Calculated properties

TiN(001)/m-HfO2(010)/TiN(001) stack, Ti atom (bonded to 1 C at 1.95 Å and 5 N at 2.08 to 2.21 Å; bonded to the added C; in the electrode's outer plane) at interstitial C (2.1 Å into the monoclinic HfO2(010) from the electrode's outer plane) in a stack by LAK ΔSCF on r²SCAN geometries (remark: atoms' shifts narrowly missed their lab check; one small model of the interface; the stack has a lower, rebuilt form; includes a wider rearrangement of the stack; atoms move off their sites) => change in the same atom's Ti 2p binding energy on introducing the defect 0.39 eV
tetragonal strontium titanate, (V_Ti–La_Sr) defect complex, charge -3, atom: Ti with 6 O at 1.78 to 2.05 Å, 3.9 Å from the defect by HSE06 ΔSCF on r²SCAN geometries (remark: such values missed their lab check, which had only other elements) => Ti 2p BE shift vs. pristine crystal -0.52 eV